With N12, we obtain for Mg2Cd4TeSSe4 in C2/m (-2.25% biaxial strain in the (001) plane) a V/N of 21.6 Å3/atom.
Calculations on Sc2SiO2 in I4/mmm, tetragonal with DFT (PBEsol) yield a V/N of 15.3 Å3/atom.
Calculations on InGa4N2As3 in R3m, rhombohedral with PET-OMat-S (machine-learned potential) yield a V/N of 19.6 Å3/atom.
Calculations on ZrSn3S7Se in P3m1, trigonal with r2SCAN+rVV10 yield a V/N of 23.4 Å3/atom.
Calculations on RbHS in P21/m with hybrid DFT (HSE06) yield a V/N of 27.2 Å3/atom.
Calculations on SrPd2Al in P63/mmc with DFT (r2SCAN) yield a V/N of 22.0 Å3/atom.
Calculations on YNiAs in P63/mmc, hexagonal with mBEEF yield a V/N of 18.0 Å3/atom.
Calculations on ZnGa2SiN4 in I-42m, tetragonal with DFT (r2SCAN) yield a V/N of 10.8 Å3/atom.
Calculations on Mg5ZnSe in P4/mmm, tetragonal with SevenNet-l3i5 (machine-learned potential) yield a V/N of 21.4 Å3/atom.
With MACE-MPA-0 (machine-learned potential), we obtain for Ga4Al3Sb4As3 in R3m, rhombohedral a V/N of 27.0 Å3/atom.
With DFT (r2SCAN), we obtain for Ta3Rh5 in Amm2, orthorhombic a V/N of 15.1 Å3/atom.
Calculations on Sc2Ru2Al in Immm, orthorhombic (+1.6% equibiaxial strain in (001)) with hybrid DFT (HSE06) yield a V/N of 17.8 Å3/atom.
With Stillinger-Weber (force field), we obtain for CdHgS2 in I-42d a V/N of 25.0 Å3/atom.
Calculations on ZrNbSiC in P63mc, hexagonal with HSEsol+SOC yield a V/N of 14.5 Å3/atom.
With r2SCAN+D3(BJ), we obtain for zinc-blende beryllium sulfide a V/N of 14.2 Å3/atom.
Calculations on GeSi2 in I41/amd, tetragonal (at 0.5 GPa) with GFN1-xTB (tight binding) yield a V/N of 22.7 Å3/atom.
With hybrid DFT (HSE06), we obtain for BaPd2Sn2 in C2/m, monoclinic a V/N of 25.3 Å3/atom.
With optB88-vdW, we obtain for RbNaMgCl4 in I4mm, tetragonal a V/N of 27.2 Å3/atom.
With LAK, we obtain for ZrInSn2 in P4/mmm, tetragonal a V/N of 24.7 Å3/atom.
Calculations on K2ThCu2S4 in C2/m, monoclinic (at 1.5 GPa) with DFT (r2SCAN) yield a V/N of 22.4 Å3/atom.
Calculations on Cd5S4Se in R3m with DFT (PBEsol) yield a V/N of 25.4 Å3/atom.
With DFT (PBEsol), we obtain for NbAu6Ga in P4/mmm, tetragonal a V/N of 17.0 Å3/atom.
Calculations on Li2TlSbBr6 in R-3, rhombohedral with optB88-vdW yield a V/N of 33.0 Å3/atom.
With DFT (PBEsol), we obtain for YCd2AsO6 in R3, rhombohedral a V/N of 12.0 Å3/atom.